Calculated properties

## CrMnCoSi in F-43m
r2SCAN results
remark: doubtful: the run may have ended in a false, metastable or unconverged electronic or spin state; without LO-TO splitting
highest-frequency Γ mode without LO–TO splitting: 333 1/cm